First-principles data

Task: estimate the DFT-PBE result for a Hf_Zr center in tetragonal CuZrSiAs [P4/nmm] (25% Hf).
Answer: density of states within about 0.4 eV of the Fermi level 0.209 states/eV per atom

Task: estimate the MS2 result for Ti2RuAl3 [I-4m2].
Answer: density of states within about 0.4 eV of the Fermi level 0.506 states/eV per atom

Q: What does DFT-PBEsol give for a neutral V_Fe center (next to 8 Fe) in tetragonal Fe₃Mn [P4/mmm] (32-atom cell)?
A: The density of states within about 0.4 eV of the Fermi level is 1.313 states/eV per atom, the spin polarisation near the Fermi level is 39.95 %, the net spin moment of the cell is 55.07 μB and the largest spin moment on one atom is 2.018 μB.

Task: estimate the WC result for orthorhombic Sn₄WTi [Fdd2].
Answer: density of states within about 0.4 eV of the Fermi level 0.574 states/eV per atom